Computed values

We ran r2SCAN on the (10-1) face of Zr4CO (P2/m) (Zr-terminated, with O beneath) and found that its work function is 2.90 eV.

When the (100) surface of TaAgAu (P4/nmm) (ending in TaAgAu over TaAgAu) is calculated with r2SCAN, the work function is 4.24 eV.

When the (100) face of InNi2Sc (Fm-3m) (terminated by 2 Ni, with ScIn beneath) is calculated with r2SCAN, the work function is 4.44 eV.

We ran r2SCAN on the (100) surface of LaMn4Al8 (I4/mmm) (ending in Al over Al and 4 Mn) and found that its work function is 4.43 eV.